Computed values

Ti10B5CSi4 (Pm), +1% uniaxial strain along [100], other dimensions held by GGA-PBEsol -> density of states within about 0.4 eV of the Fermi level 0.491 states/eV per atom, energy relative to the unstrained cell 0.834 meV/atom, uniaxial stress, positive in tension 2.278 GPa
HgPtSr2 (R3m, #160) by PET-MAD-S 1.6 (machine-learned potential) -> energy of formation -0.60 eV/atom
CAtN (R3m) by rVV10 (remark: doubtful) -> mean electron mass 0.90 m_e
GaRuH6 (R-3, #148) by GGA-PBEsol -> volume 7.2 Å³/atom
Zn4STe3 (R3m, #160) by rMS-RPBEl -> calculated smallest direct gap 0.782 eV
TiVO4 (Cmmm) by MACE-MPA-0 (machine-learned potential) -> volume 10.6 Å³/atom
TaBiO4 (P2/c, #13) by GGA-PBEsol -> energy of formation -2.31 eV/atom
VSn (P213), on the lattice of VGe by GGA-PBEsol -> bulk modulus 326 GPa
Zr4Mo7Ge6 (Im-3m) by GGA-PBEsol -> density of states within about 0.4 eV of the Fermi level 0.862 states/eV per atom
B2 AuTi (Pm-3m, #221), at 5 GPa by HSE06 -> net moment 0.65 μB/atom
CrFeIr2 (Pmmm), +3% biaxial strain in the (001) plane by GGA-PBEsol (remark: doubtful) -> net moment 0.51 μB/atom
Al4Mn3PdY2 (P-4m2, #115) by GGA-PBEsol -> bulk modulus 86 GPa